Simulation summary

layered hexagonal GaN doped with 4.17 cat% Fe, held flat, unstressed, disorder represented by a single Ga46Fe2N48 quasirandom cell by PBEsol (remark: not checked against measurements) -> relative energy with respect to the wurtzite phase 446.5 meV per formula unit
fluorinated bixbyite In2O3(111), with 3.4 F per nm², ligand transfer F* + Ga(NMe2)3 → NMe2* + GaF(NMe2)2, which hands NMe2 to a top In atom (originally bonded to 3 O and 3 F), 1.78 nm² cell by HSE06-D3(BJ)//r2SCAN+rVV10 (remark: r2SCAN+rVV10 missed its lab check on barriers; a higher saddle may lie on the way; the reagent may bind far more strongly at the surface's O) -> activation barrier relative to the adsorbed state 2.25 eV
amorphous InGaZnO4 (a-InGaZnO4), O atom (bonded to 1 In and 2 Ga; 3.99 Å from the defect) at interstitial H (charge -1; as a hydroxyl; nearest metals Ga at 2.6 Å, Ga at 2.7 Å, In at 2.9 Å, Ga at 3.0 Å and Ga at 3.4 Å) by r2SCAN (remark: not checked against measurements; a learned potential made the glass; metals trap two of the electrons, and in HSE06 such forms are almost never as stable as charge +1; includes a lasting rearrangement of the glass; without the cell's charged background, about 0.2 eV higher per unit of positive charge; with the core hole its sign may differ) -> initial-state oxygen 1s core-electron binding energy minus its mean value in the film without defects 0.26 eV, O 1s binding energy shift in the initial-state approximation, relative to the same atom without the defect -0.04 eV
bare MgO(100), ordered monolayer of the phosphonic acid C12H27O3P (R-PO(OH)2 → RPO3H* + H*, R = dodecyl, H* on a surface anion), 4.55 molecules per nm², 2 per cell by rev-vdW-DF2 (remark: this kind of calculation missed its lab check; protons moved, so the layer isn't quite the equation's product; the molecules pull a cation off the surface, and may etch it) -> ML thickness (top atom of uncoated substrate to top atom of film, leaving out H) 15.3 Å
α-cristobalite SiO2(101) with 4.9 single silanols per nm², band of the symmetric Si-O stretch of O bonded to two Si (mixed with the symmetric Si-O stretch of O bonded to C and Si; skeletal bend at Si bonded to four O; one mode per cell) at the reacting site after the step O-H* + Si(nPr)(OMe)3 → O-Si(OMe)3* + C3H8, 1.6 nm² cell by rev-vdW-DF2 (remark: not checked against measurements; the product may have lower forms) -> out-of-plane IR intensity per cell 3.5 km/mol
adsorbate-free Si(001)-(2×1) strained biaxially by −3.0% in the surface plane, reaction Sb (second layer) + Si (top layer) → Sb (top layer) + Si (second layer) (direct exchange between the top two layers; the two bonded atoms swap places directly, with no adatom or vacancy to help), 2.22 nm² surface cell by rev-vdW-DF2//r2SCAN+rVV10 (remark: not checked against measurements; may be too high, as neighbouring dimers tilt alike at a saddle) -> Ea,fwd, largest local-minimum-to-saddle rise 0.40 eV
In-Ga-Zn oxide (amorphous, 2:3:1 metal atomic ratio), O atom (bonded to 1 In, 1 Ga and 1 Zn; 2.83 Å from the defect) at an O vacancy holding one H (charge +1; as H on metal; the missing O was bonded to 2 In and 1 Ga; nearest metals Ga at 1.9 Å, In at 1.9 Å, In at 2.5 Å, Ga at 2.9 Å and Zn at 3.0 Å) by HSE06 on r2SCAN geometries (remark: such values missed their lab check; a learned potential made the glass) -> ¹⁷O quadrupolar coupling constant C_Q 6.09 MHz
3C-silicon carbide (space group #216), Al–Al complex (AlSi–AlSi), lowest-energy configuration for each charge state by DD-r2SCAN (remark: not checked against measurements) -> minimum principal component of the elastic dipole tensor for q = 0 (positive = expansive) 1.4 eV, intermediate principal elastic dipole component, charge 0 (sign convention: positive = expansive) 14.0 eV, largest principal value of the elastic dipole tensor in charge state 0 (positive for lattice expansion) 16.6 eV
In3AlAs4 (space group P-43m), interstitial K, an ordered alloy, with the pure elements as reservoirs by HSE06 (remark: a lower state may be missing; not checked against measurements) -> defect formation energy E^f for a mid-gap Fermi level 1.29 eV, equilibrium charge state for a mid-gap Fermi level 1 e, formation energy in the +1 charge state with the Fermi level at the valence band maximum 0.77 eV
HBr-treated TiO2 anatase (001) (bare before treatment, 7.0 HBr/nm² adsorbed), 1.28 nm² surface cell by r2SCAN+rVV10 (remark: a rebuilt layer, which a real surface needn't reach; from a provisional projection; the starting surface has a lower form) -> mean ICOHP of the intact Ti–O back bonds before modification, for surface Ti bonded to 1 Br of the added atoms -4.40 eV, final-state average ICOHP of the unbroken back bonds to O of surface Ti atoms having 1 added Br neighbours -4.67 eV
F-43m phase of BP with Ge-for-P substitution at 6.25% of the P positions (doping level 2.7×10²¹ cm⁻³), periodic charge-neutral doping, pristine r2SCAN lattice constants, SOC not included by TASK on r2SCAN geometries (remark: not checked against measurements) -> hole Fermi energy Ev − EF of the undoped host at equal hole density in the rigid-band approximation 0.623 eV, density of states at EF with the host bands unperturbed and EF shifted to give the same hole concentration 7e+21 per eV per cm³
Mg+Hf co-substituted AlN in the zinc blende structure (cation site fractions: Mg 25%, Hf 25%), unstressed, disorder represented by a single Al24Mg12Hf12N48 quasirandom cell by HSE06 on r2SCAN+rVV10 geometries (remark: not checked against measurements) -> valence band offset relative to the wurtzite phase (anion-aligned) -0.56 eV, conduction band edge position relative to the wurtzite conduction band edge, aligned at the anions -0.43 eV
a single P adatom on bare AlN(10-10) by rev-vdW-DF2 (remark: not checked against measurements) -> energy of adsorption from the free atom (negative for stable adsorption) -2.926 eV
clean β-Ga2O3(010) surface, surface Ga atom (bonded to 3 O, and to C of the adsorbate; 0.3 Å above the adsorbate-free surface's top heavy atom) beside reacted AlMe2(OiPr) (split into C4H10AlO (on Ga and O) and CH3 (on Ga)), coverage 0.73 × 10¹⁴ cm⁻² by PBEsol ΔSCF on r2SCAN+rVV10 geometries (remark: its lab check passed, but had no case like this; the surface is metastable, as it has a lower form; other products may be lower) -> Ga 2p3/2 core-level shift with respect to the substrate line 0.04 eV
a-HfO2 surface at a coverage of 6.7 OH/nm², band of the O-H stretch of OH bonded to two Hf (the higher in wavenumber of 2 such; one mode per cell) at the reacting site after the step O-HfCl3* + H2O → O-HfCl2(OH)* + HCl (earlier: HfCl4 binds at O-H and loses Cl as HCl), cell area 1.2 nm² by rev-vdW-DF2 (remark: such values missed their lab check in r2SCAN+rVV10; one small patch, and a learned potential made the glass; the product may have lower forms) -> band position (harmonic approximation) 3717 1/cm
amorphous InZnO_x (In/Zn = 2/1), O atom (neighbours Zn at 1.92 Å (which has 4 O), In at 2.04 Å (5 O), In at 2.13 Å (6 O); 3.05 Å from the defect) at an O vacancy holding one H (charge -1; as H on metal; the missing O was bonded to 3 In and 1 Zn; nearest metals In at 1.8 Å, In at 2.3 Å, Zn at 2.7 Å, In at 3.7 Å and In at 3.8 Å) by HSE06 ΔSCF on r2SCAN geometries (remark: not checked against measurements; a learned potential made the glass; it may ionize in a larger cell; metals trap two of the electrons, and in HSE06 such forms are almost never as stable as charge +1; without the cell's charged background, about 0.2 eV higher per unit of positive charge) -> EB(O 1s) − ⟨EB(O 1s, defect-free film)⟩ -1.06 eV